Calculated properties

Within WC, Cd2SSe (P-4m2) (-0.8% biaxial strain in the (001) plane) is found to have an electron effective mass of 0.07 electron masses. CuAu-ordered GaAlAs2 (P-4m2) was studied in DFT-r2SCAN, where its electron effective mass equals 0.16 electron masses. beta-Li3Sb (+0.8% uniaxial strain along [110]) was studied in DFT-PBEsol, where its electron effective mass equals 0.37 electron masses. GeC (R-3m) (+2.4% uniaxial strain along [0001], other dimensions held) was studied in GFN1-xTB (tight binding), where its electron effective mass equals 0.13 electron masses. T2-MgAl2C2 was studied in DFT-PBEsol, where its electron effective mass equals 0.36 electron masses. Within MS2, MgHgS2 (P-4m2) (-3% uniaxial strain along [001], other dimensions held) is found to have an electron effective mass of 0.19 electron masses. Within DFT-PBEsol, MgGeS3 (R-3) is found to have an electron effective mass of 0.47 electron masses. Within DFT (LDA), LiYS2 (R-3m) is found to have an electron effective mass of 0.41 electron masses.